Within Boltzmann equation in PBEsol, Ba3SiO5 [I4/mcm] (temperature: 300) is found to have a mean frequency-normalised phonon broadening at room temperature from Boltzmann transport with the PBEsol functional of 8.24 %.
Within Boltzmann equation in PBEsol, Hf2InN [No. 194] (temperature: 300, grain: 20) is found to have a mean frequency-normalised phonon broadening at room temperature from Boltzmann transport with the PBEsol functional of 0.45 % and a coherence fraction κC/κL at room temperature (PBEsol, BTE) of 0.40 %.
Within Boltzmann equation in PBEsol, Na2Sn2Se5 [Pbca] (temperature: 300) is found to have a mean frequency-normalised phonon broadening at room temperature from Boltzmann transport with the PBEsol functional of 10.27 %.
Bi3ScO6 [No. 148] (temperature: 300) was studied in Boltzmann equation in PBEsol, where its mean frequency-normalised phonon broadening at room temperature from Boltzmann transport with the PBEsol functional equals 9.22 %.